(11-20) lithium gallium diselenide surface (R3m), 16.2 Å thick layer by HSE06 → calculated bandgap 1.60 eV; vs experiment: bulk LiGaSe2 (Pna21): band gap 3.34 eV (single crystal, 298 K)
Al2 As2 In3 P3 (Cm) by HSE06@PBE → calculated bandgap 1.54 eV